Calculated properties

Task: estimate the HISS result for interstitial C in α-Al2O3 in R-3c (net spin 0 μB at charge +4 and 1 μB at charge +3, in a metastable form at charge +3) (remark: the same atoms are lower as another defect; an unsure charge correction).
Answer: mass-weighted displacement ΔQ between the charge states (+4/+3) 2.79 amu^½ Å and largest displacement of an atom between the charge states (+4/+3) 0.28 Å

Task: estimate the HISS result for the Vac<sub>O</sub>-Vac<sub>O</sub> associate in β-Ga<sub>2</sub>O<sub>3</sub> in C2/m (at O sites with 3 Ga neighbors (average 1.91 Å) and 3 Ga neighbors (average 1.87 Å), spin moment 1 μB in the +1 charge state and 0 μB in the 0 charge state, with the 0 charge state in a metastable structure) (remark: one charge is never the lowest (negative U)).
Answer: mass-weighted displacement ΔQ between the charge states (+1/0) 6.76 amu^½ Å and largest displacement of an atom between the charge states (+1/0) 0.73 Å

Task: estimate the HSE06 result for near-interfacial H_i defect in an a-HfO<sub>2</sub>/a-InGaZn<sub>4</sub>O<sub>7</sub> stack (d = 1.1 Å from interface 1 into a-HfO<sub>2</sub>, bonding: 1 O (q = +1), 1 Hf + 1 Zn (q = -1)) (remark: one site in one model; one charge is only metastable; its depth differs with its charge; this method missed its lab check; includes rebonding).
Answer: mass-weighted displacement ΔQ between the charge states (+1/-1) 11.7 amu^½ Å

Task: estimate the HSE06 result for Se on O's site in InGaZnO4 in P2/m (with its cations ordered, on the O site with 2 Ga + 2 Zn neighbours at a mean 2.03 Å, net spin 1 μB at charge +1 and 0 μB at charge 0, in a metastable form at charge 0) (remark: one charge is never the lowest (negative U)).
Answer: mass-weighted displacement ΔQ between the charge states (+1/0) 2.66 amu^½ Å and largest displacement of an atom between the charge states (+1/0) 0.21 Å

Task: estimate the HISS result for Be<sub>Si</sub> in alpha-quartz SiO<sub>2</sub> in P3<sub>2</sub>21 (μ<sub>tot</sub>(q = +1) = 1 μB, μ<sub>tot</sub>(q = 0) = 0 μB) (remark: the same atoms are lower as another defect; the spin is unsure).
Answer: mass-weighted displacement ΔQ between the charge states (+1/0) 2.50 amu^½ Å and largest displacement of an atom between the charge states (+1/0) 0.25 Å

Q: What does r²SCAN give for O on N's site in β-Si3N4 in P63/m (on the N site with 3 Si neighbours at a mean 1.74 Å, net spin 1 μB at charge -2 and 0 μB at charge -3, in a metastable form at charge -2) (remark: it has rearranged away from the named sites; one charge is never the lowest (negative U))?
A: The mass-weighted displacement ΔQ between the charge states (-2/-3) is 1.42 amu^½ Å and the largest displacement of an atom between the charge states (-2/-3) is 0.18 Å.

Q: What does r²SCAN give for S on Si's site in 4H-SiC in P63mc (on the quasi-cubic site of Si, net spin 0 μB at charge +2 and 1 μB at charge +1) (remark: the same atoms are lower as another defect)?
A: The mass-weighted displacement ΔQ between the charge states (+2/+1) is 1.96 amu^½ Å and the largest displacement of an atom between the charge states (+2/+1) is 0.37 Å.

Q: What does r²SCAN give for Ir<sub>Ga</sub> in wurtzite GaN in P6<sub>3</sub>mc (μ<sub>tot</sub>(q = +1) = 1 μB, μ<sub>tot</sub>(q = 0) = 2 μB)?
A: The mass-weighted displacement ΔQ between the charge states (+1/0) is 2.82 amu^½ Å and the largest displacement of an atom between the charge states (+1/0) is 0.16 Å.

Task: estimate the DD-r²SCAN result for Al on In's site in bixbyite In2O3 in Ia-3 (on the In site with 6 O neighbours at a mean 2.18 Å, net spin 1 μB at charge +1 and 0 μB at charge 0, in a metastable form at charge +1).
Answer: mass-weighted displacement ΔQ between the charge states (+1/0) 3.05 amu^½ Å and largest displacement of an atom between the charge states (+1/0) 0.22 Å

Task: estimate the HSE06 result for H<sub>i</sub> in diamond cubic Si (μ<sub>tot</sub>(q = +1) = 0 μB, μ<sub>tot</sub>(q = 0) = 1 μB) (remark: one charge is never the lowest (negative U)).
Answer: mass-weighted displacement ΔQ between the charge states (+1/0) 0.55 amu^½ Å and largest displacement of an atom between the charge states (+1/0) 0.04 Å

Q: What does HISS give for B<sub>i</sub> in monoclinic HfO<sub>2</sub> (net spin moment: 1 μB for charge -2, 0 μB for charge -3, metastable defect configuration for charge -2) (remark: one charge is never the lowest (negative U))?
A: The mass-weighted displacement ΔQ between the charge states (-2/-3) is 2.75 amu^½ Å and the largest displacement of an atom between the charge states (-2/-3) is 0.22 Å.

Q: What does DD-r²SCAN give for F<sub>C</sub> in diamond (C) (μ<sub>tot</sub>(q = -1) = 2 μB, μ<sub>tot</sub>(q = -2) = 1 μB)?
A: The mass-weighted displacement ΔQ between the charge states (-1/-2) is 0.63 amu^½ Å and the largest displacement of an atom between the charge states (-1/-2) is 0.13 Å.

Q: What does HSE06 give for vanadium (V, which isn't a vacancy) on Ga's site in zinc-blende GaAs in F-43m (net spin 2 μB at charge 0 and 3 μB at charge -1)?
A: The mass-weighted displacement ΔQ between the charge states (0/-1) is 2.75 amu^½ Å and the largest displacement of an atom between the charge states (0/-1) is 0.19 Å.

Q: What does HSE06 give for oxygen vacancy (V_O) close to the interface between amorphous Al<sub>2</sub>O<sub>3</sub> and amorphous InGaZnO<sub>4</sub> (0.2 Å deep in the a-InGaZnO<sub>4</sub> layer measured from interface 1, bonded to 1 Al, 1 Ga and 1 Zn) (remark: one site in one model; one charge is only metastable; the glass itself may hold the carrier; a lower structure may be missing; this method missed its lab check; includes rebonding)?
A: The mass-weighted displacement ΔQ between the charge states (+2/0) is 17.2 amu^½ Å.

Task: estimate the HSE06+D3(BJ) result for an O dangling bond (backed by three Hf) near the interface of amorphous HfO2 on monolayer MoS2 (1.5 Å into the amorphous HfO2 from interface 2) (remark: one site in one model; a metastable level; the defect moves or rebonds away from this site; this method missed its lab check; includes rebonding).
Answer: mass-weighted displacement ΔQ between the charge states (+1/0) 5.0 amu^½ Å

Task: estimate the r²SCAN result for Vac<sub>O</sub> in ordered Hf<sub>0.5</sub>Zr<sub>0.5</sub>O<sub>2</sub> in Pc (O site, CN = 2 Hf + 1 Zr, ⟨d⟩ = 2.11 Å, M = 0 μB (q = +2) and 1 μB (q = +1)).
Answer: mass-weighted displacement ΔQ between the charge states (+2/+1) 3.41 amu^½ Å and largest displacement of an atom between the charge states (+2/+1) 0.21 Å

Q: What does DD-r²SCAN give for Ga<sub>P</sub> in cubic InP in F-43m (net spin moment: 0 μB for charge +4, 1 μB for charge +3, metastable defect configuration for charge +3) (remark: it has rearranged away from the named sites; one charge is never the lowest (negative U))?
A: The mass-weighted displacement ΔQ between the charge states (+4/+3) is 5.32 amu^½ Å and the largest displacement of an atom between the charge states (+4/+3) is 0.42 Å.

Q: What does HSE06 give for Au<sub>Ge</sub> in diamond-cubic Ge (μ<sub>tot</sub>(q = 0) = 1 μB, μ<sub>tot</sub>(q = -1) = 0 μB) (remark: the spin is unsure)?
A: The mass-weighted displacement ΔQ between the charge states (0/-1) is 2.30 amu^½ Å and the largest displacement of an atom between the charge states (0/-1) is 0.08 Å.

Task: estimate the HSE06 result for a vacant O site near the interface of the HfO<sub>2</sub>/SiO<sub>2</sub> stack on the (001) face of Si (amorphous HfO<sub>2</sub> side of the first SiO<sub>2</sub>/HfO<sub>2</sub> boundary, interface 2, depth 3.5 Å, site coordinated to 3 Hf) (remark: one site in one model; one charge is only metastable; the defect moves or rebonds away from this site; a nearby site is lower; a lower state of another sort isn't counted; a lower structure may be missing; this method missed its lab check; includes rebonding).
Answer: mass-weighted displacement ΔQ between the charge states (+2/+1) 17.9 amu^½ Å

Q: What does HSE06 give for missing O atom near the interface of amorphous SiO<sub>2</sub> with amorphous InGaZnO<sub>4</sub>, atomistic model 2 (3.4 Å deep in the a-InGaZnO<sub>4</sub> layer measured from interface 2, bonded to 1 Ga, 1 In and 1 Zn) (remark: one site in one model; the glass itself may hold the carrier; includes a wider rearrangement of the stack; a lower structure may be missing; this method missed its lab check; includes rebonding)?
A: The mass-weighted displacement ΔQ between the charge states (+2/0) is 19.4 amu^½ Å.